Computed values

kyanite (Al2SiO5), Ag_Al defect (site 4 of 4), 1 in 8 | HSE06 | substitution energy: 10.2 eV
AcScO3 [Imma, no. 74], Zr_Ac defect, 1 in 8 | r2SCAN | substitution energy: 3.4 eV
In6AlSb7 [Cm, no. 8], Ge_In defect (site 4 of 6), 1 in 18 | PBEsol (remark: doubtful) | substitution energy: 0.9 eV
Au3In3BiSb2 [P3m1, no. 156], Ga_Au defect (next to 4 In and 4 Sb), 1 in 12 | optB88-vdW (remark: doubtful: it includes the strain energy of another functional's geometry) | substitution energy: 0.7 eV
Li2BaMg2Si2 [R-3m, no. 166], Au_Li defect, 1 in 14 | BEEF-vdW (remark: doubtful: it includes the strain energy of another functional's geometry) | substitution energy: -0.3 eV
gold [Im-3m, no. 229], Ca_Au defect, 1 in 32 | r2SCAN | substitution energy: -2.1 eV
Ta4MoS3Se7 [Cm, no. 8], N_S defect (site 1 of 3), 1 in 9 | SevenNet-l3i5 (machine-learned potential) (remark: doubtful: it includes the strain energy of another functional's geometry) | substitution energy: 1.3 eV
MgScGa6 [P4/mmm, no. 123], Ge_Ga defect (site 1 of 2), 1 in 24 | PBEsol (remark: doubtful) | substitution energy: 0.1 eV